DFT results

According to r²SCAN+rVV10 shifted to the HSE06 gap, C12H9BrN2 [P-1] has a zero-frequency electronic refractive index of 1.94, an optical dielectric constant of 3.78, a 589 nm refractive index of 2.06, a Δn(λ → ∞) of 0.630, a Δn(589 nm) of 0.782 and an Abbe number of 8.5.